Task: estimate the SevenNet-l3i5 (machine-learned potential) result for Hf2MnS4 (C2/m) (remark: without LO-TO splitting).
Answer: ω<sub>max</sub>(Γ) 369 cm^-1

Q: What does vdW-DF3-opt1 give for YSc2As3 (I4/mmm)?
A: The formation enthalpy is -1.5 eV atom⁻¹.